{"formula": "fluorinated β-Ga2O3(010), with 11.6 F per nm²", "case": "ligand transfer F* + Si(CH3)4 → CH3* + SiF(CH3)3, which hands CH3 to a top Ga atom (originally bonded to 3 F and 2 O), 1.37 nm² cell", "xc": "r2SCAN+rVV10", "remark": "not checked against measurements; the surface is metastable, as it has a lower form", "adsorption energy of the unreacted molecule (negative = exothermic) [eV]": -0.84, "reaction energy from the separated reactants to the adsorbed products, before desorption [eV]": -1.50, "reaction energy ΔE = E(separated products) − E(separated reactants), lowest-energy surface structure found [eV]": -0.64}